According to r2SCAN meta-GGA, kesterite-type SnMgCu2Se4 (element: Cu) has a mean screening shift of Cu 2p3/2 of 0.91 eV.